Compound & Symmetry & Case & Functional & Remark & Result \\
\hline
amorphous oxide of In and Zn in the atomic ratio 2:1 & - & In atom (neighbours O at 2.04, 2.18, 2.24 and 2.30 Å; H at 1.81 Å; nearest metal In at 3.31 Å; 1.81 Å from the defect) at an O vacancy holding one H (charge +1; as H on metal; the missing O was bonded to 3 In; nearest metals In at 1.8 Å, In at 2.1 Å, In at 3.5 Å, In at 3.6 Å and In at 3.6 Å) & r2SCAN & not checked against measurements; a learned potential made the glass; includes a lasting rearrangement of the glass; without the cell's charged background, about 0.2 eV higher per unit of positive charge; with the core hole its sign may differ & In 1s BE shift (initial state only) vs. mean In BE of the defect-free film 0.20 eV; defect-induced initial-state shift in the In 1s binding energy of the same atom 0.33 eV \\
amorphous InGaZnO$_4$ (quenching rate = 3 K/ps) with one O atom replaced by F & - & fourfold-coordinated O site, originally 1.85 Å from Ga, 1.97 and 2.14 Å from two Zn, 2.21 Å from In & HISS & a learned potential made the glass; not checked against measurements; one site in one model & energy change on filling the oxygen vacancy from ½F$_2$ (charge 0 before and +1 after, Fermi level at the conduction band edge, negative if favourable) -4.80 eV; energy change on filling the oxygen vacancy from ½F$_2$ (charge +2 before and +1 after, Fermi level at the conduction band edge, negative if favourable) -5.41 eV \\
Ge(100)-(2×1):OH,H with one OH and one H per dimer and the OH groups aligned along one side of the row & - & reaction O-H* + ZrCl4 → O-ZrCl3* + HCl (first ligand exchange), A = 1.28 nm² per surface cell & transition-state theory on r2SCAN+rVV10 & this method missed its lab check on barriers & base-10 logarithm of the rate constant (s⁻¹) at 100 °C, with the adsorbed state as the initial state 2.7; base-10 logarithm of the rate constant (s⁻¹) at 200 °C, with the adsorbed state as the initial state 4.9; base-10 logarithm of the rate constant (s⁻¹) at 300 °C, with the adsorbed state as the initial state 6.3; base-10 logarithm of the rate constant (s⁻¹) at 400 °C, with the adsorbed state as the initial state 7.3 \\
interstitial Cl in amorphous In-Zn oxide (In:Zn = 1:3) & - & at a site where it rests at charge -1 as a chloride ion, with Cl bonded to Zn at 2.49 Å, In at 2.83 Å, Fermi level at the conduction band minimum, against ½Cl2 & r2SCAN & a learned potential made the glass; not checked against measurements; one site in one model & formation energy in charge state -1 -0.77 eV \\
Y,Ti-codoped polar orthorhombic (Pca2_1) HfO$_2$ with Y on 12.5% and Ti on 6.25% of the cation sites and compensating vacancies on 3.12% of the O sites & - & fully relaxed, single Hf$_{26}$Y$_4$Ti$_2$O$_{62}$ SQS & r2SCAN+rVV10 & the polar phase is strongly distorted & mass density 9.430 g cm⁻³; effective frequency of the polar phonons 290 cm⁻¹ \\
gas-phase dissociative electron attachment e⁻ + RhCp(CO)(CNMe) → RhCp(CO)⁻ + CNMe & - & CNMe: methyl isocyanide & ωB97M-V//ωB97X-D3(BJ) & not checked against measurements & thermochemical threshold at 0 K 0.75 eV \\
amorphous Si3N4 with 4.3 NH2 and 4.3 NH per nm² & - & reaction N-[C2H6ClSi]* + MoCl5 → N-MoCl4* + [C2H6ClSi]Cl at a full inhibitor layer of dichlorodimethylsilane (bound by SiMe2Cl2 + H* → SiC2H6Cl* + HCl; 2.6 per nm²), less one molecule per cell,, 1.16 nm² cell, gas at 10 Pa & transition-state theory on r2SCAN+rVV10 & not checked against measurements; a structure isn't fully relaxed; from a constrained structure, not a true saddle; its edge-sharing tetrahedra may be unusually reactive; one patch of a glass that a learned potential made; the final products' energy is unknown; the slab has a lower form; with estimated vibrations & log10 of the net rate per site in s⁻¹ at 250 °C, ignoring competing reactions -33.4; log10 of the net rate per site in s⁻¹ at 400 °C, ignoring competing reactions -26.4; log10 of the net rate per site in s⁻¹ at 550 °C, ignoring competing reactions -22.0 \\
Ge(SiH$_3$)F$_2$-H + HF (Ge-H cleavage in water, SiGe cluster model) & - & 3 additional explicit water molecules, 1 M etchant, associative mechanism & ωB97M-V/C-PCM//B3LYP-D4 & this method missed its lab check; ωB97M-V's barriers for Ge and SiGe are far above those from measured etch rates & Gibbs free energy barrier at 25 °C (largest rise from the reactants or any preceding minimum) 119.8 kJ/mol; log10(k$_{Eyring}$/s⁻¹) per bond at 25 °C with 1 mol/L etchant -8.2 \\
a Ge dangling bond (backed by three Ge) near the interface of SiO2 on Ge(001) & - & 0.7 Å into the Ge from interface 1, total charge 0, reaction: Ge• + H2 → Ge-H + H & RPBE + transition-state theory with a kT/h prefactor & one path at one site in one model; not checked against measurements & decadic logarithm of the forward rate constant in 1/s, corrected for zero-point energy, at 125 °C -8.8; decadic logarithm of the forward rate constant in 1/s, corrected for zero-point energy, at 400 °C 0.3 \\
gaseous TiCpF3⁺ & - & doublet, cation of: (cyclopentadienyl)trifluorotitanium & ωB97X-D3(BJ) & - & Hirshfeld charge on Ti 0.73 e; Hirshfeld partial charge on the cyclopentadienyl (Cp) ligand 0.78 e; net charge on each F atom from Hirshfeld population analysis -0.17 e; Hirshfeld spin population on the Ti atom 0.07; Hirshfeld spin population ρ$_s$(Cp) 0.87; least positive Hirshfeld spin population of any fluorine atom 0.00 \\
the reaction MoCl5* + SiH3* → MoCl4* + SiH3Cl* on Si-terminated tetragonal MoSi2(112) & - & - & RPBE//rev-vdW-DF2 & only an estimate, as no saddle converged; further bonds break past the saddle & E$_{TS}$ − E$_{IS}$, with the reactants adsorbed separately as the initial state 1.65 eV \\
amorphous HfO$_2$ with a surface F density of 6.7 nm⁻² & - & reaction F* + BuSH → SBu* + HF (BuSH = butanethiol), A = 1.19 nm² per cell & rev-vdW-DF2//r2SCAN+rVV10 & not checked against measurements; one patch of a glass that a learned potential made; other bonds change too; the slab has a lower form & energy change of reaction from isolated reactants to adsorbed products -0.37 eV; net reaction energy with reactants and products at infinite separation 0.70 eV; product desorption energy 1.07 eV \\
lutetium ruthenium germanide LuRuGe & Pnma, #62 & geometry optimized at the r²SCAN level, axis convention b < a < c & PBEsol + Boltzmann transport with a constant mean free path & the same calculation in r2SCAN missed its lab check; so anisotropic that a polycrystal's value can lie far from the mean & apparent Hall density at T = 295 K based on the magnitude of the average R$_H$ 1.28 ×10²² cm⁻³; ratio of Hall mobility to mean free path (in nm) at 295 K 3.29 cm²/(V s) \\
Y & P6$_3$/mmc, #194 & I2 stacking fault on (0001) & LDA on r2SCAN geometries & not checked against measurements & planar fault energy 27.1 mJ/m² \\
(100) face of Si$_{0.5}$Ge$_{0.5}$ with a dimer reconstruction of 2×1 periodicity and one chemisorbed chlorine per dimer atom & - & one impact of a neutral 25 eV Ar atom, incident along the normal, aimed at a point 0.1 Å from the highest atom, which is Cl, on a line that passes 0.10 Å from Cl 2.0 Å above the top and 0.75 Å from Ge at the top, slab at 0 K, depths below the host's highest atom, negative above it & r2SCAN molecular dynamics & one trajectory, not a mean & distance from the projectile to the nearest atom at 63.9 fs 3.56 angstrom; distance from the projectile to the nearest atom at 87.5 fs 3.98 angstrom \\
TiAl$_3$ intermetallic & I4/mmm, #139 & H trapped at a vacancy of Ti, H coordinated by 1 Ti and 3 Al & r2SCAN & rough, from a coarse k-mesh & V$_{rel}$ -1.2 Å3 \\